Calculated properties

Formula & Space group & Functional & Result \\
\hline
monoclinic SrCu₂Zn₂ intermetallic & C2/c, monoclinic & r2SCAN & unscreened plasma energy of free electrons 4.53 eV; least unscreened plasma energy over polarisations 4.16 eV; lowest plasmon 10.80 eV; plasmonic quality −ε1/ε2 at 633 nm 1.2; sunlight absorbed by an opaque piece 27 %; daylight through a 10 nm film 36 % \\
tetragonal calcium rhodium copper antimonide Ca₂Rh₃CuSb₄ & P4̄m2, tetragonal & r2SCAN & unscreened plasma energy of free electrons 4.49 eV; least unscreened plasma energy over polarisations 3.47 eV; lowest plasmon 15.20 eV; plasmonic quality −ε1/ε2 at 633 nm 0.51; sunlight absorbed by an opaque piece 42 %; daylight through a 10 nm film 49 % \\
trigonal tantalum nickel arsenide TaNiAs₂ & P3̄m1, trigonal & r2SCAN & unscreened plasma energy of free electrons 5.12 eV; least unscreened plasma energy over polarisations 4.80 eV; lowest plasmon 21.33 eV; sunlight absorbed by an opaque piece 43 %; daylight through a 10 nm film 22 %; width of hyperbolic range 0.00 eV \\
MgIr2Zn3 & Cmmm & r2SCAN & unscreened plasma energy of free electrons 5.24 eV; least unscreened plasma energy over polarisations 4.57 eV; lowest plasmon 17.71 eV; plasmonic quality −ε1/ε2 at 633 nm 0.06; sunlight absorbed by an opaque piece 44 %; daylight through a 10 nm film 27 % \\